DFT results

Within PBEsol, Ni9LaSi4 [I4/mcm] is found to have a formation energy of -0.65 eV per atom.
FeSr2SbO6 [C2/m] was studied in r2SCAN+U, where its formation energy equals -2.46 eV per atom.
Within r2SCAN, Ir4NiGd [Pmmm] is found to have a formation energy of -0.38 eV per atom.
Within PBE, CuH4TeO6 [C2] is found to have a formation energy of -0.87 eV per atom.
BiHoBa2O6 [Fm-3m] was studied in PBE, where its formation energy equals -2.42 eV per atom.
IrRhTi6 [Pm-3] was studied in PBE, where its formation energy equals -0.49 eV per atom.
Within r2SCAN, Ir5FeMnZr [P4/mmm] is found to have a formation energy of -0.50 eV per atom.
BaHfTe3 [P63/mmc] was studied in r2SCAN+rVV10, where its formation energy equals -1.36 eV per atom.